Calculated properties

Q: What does SevenNet-0 (machine-learned potential) give for C14 Fe2Nb?
A: The volume is 13 Å³/atom.

Q: What does PW91 give for InTi2C MAX phase (at a pressure of 12 GPa)?
A: The volume is 14 Å³/atom.